Computed values

1. indium gallium zinc oxide in P2/m, #10, nitrogen substitutional on oxygen, with its cations ordered, on the O site with 2 Ga + 2 Zn neighbours at a mean 1.99 Å, net spin 2 μB at charge +3 and 1 μB at charge +2: DD-r2SCAN (remark: one charge is never the lowest (negative U); the spin is unsure; an unsure charge correction; from an extrapolated curve; such barriers missed their lab check, and real ones can be far lower) classical capture barrier from the configuration-coordinate curves (electron capture at charge +3) 0.09 eV
2. β-Si3N4(0001) with 6.0 NH2 and 6.0 NH per nm², etch step (*N)2(*NH)SiBr + H2O(g) → (*N)2SiBr(OH)···*NH2 (H2O adding across the Si-N back bond (to *NH)), 1.50 nm² cell: HSE06-D3(BJ)//r2SCAN+rVV10 with a ωB97M-V cluster correction (remark: not checked against measurements) adsorption energy before reaction (negative if bound) -0.47 eV